Computed values

DFT (r2SCAN) run on Sr3GeO5 in I4cm, (301) slab (remark: may be polar) finished: surface energy per unit area = 1.1 J/m^2
r²SCAN+rVV10 run on SrZnSnSe4 in Fdd2, (311) surface finished: surface energy per unit area = 0.6 J/m^2
DFT (r2SCAN) run on Li2CuSb in F-43m, (111) surface finished: surface energy per unit area = 0.6 J/m^2
r²SCAN+rVV10 run on rock salt lead monotelluride in Fm-3m, (210) slab finished: surface energy per unit area = 0.4 J/m^2
DFT (PBEsol) run on V3N2 in Pmn21, (001) slab finished: surface energy per unit area = 2.8 J/m^2
DFT (r2SCAN) run on AgZn2InPo4 in I-42m, (102) surface finished: surface energy per unit area = 0.2 J/m^2
r²SCAN+rVV10 run on TiNiSb in F-43m, (111) slab finished: surface energy per unit area = 1.4 J/m^2
DFT (r2SCAN) run on Hf2TaMn3 in P63/mmc, (21-30) slab finished: surface energy per unit area = 2.3 J/m^2
DFT (r2SCAN) run on Pt2AuPb4 in R-3m, (0001) surface finished: surface energy per unit area = 0.6 J/m^2
DFT (r2SCAN) run on TaAl in Cmmm, (111) slab finished: surface energy per unit area = 2.0 J/m^2
DFT (r2SCAN) run on Nb2Fe3Co in P63/mmc, (10-10) slab finished: surface energy per unit area = 2.6 J/m^2
DFT (r2SCAN) run on Cs2Te2 in Pbam, (110) slab finished: surface energy per unit area = 0.2 J/m^2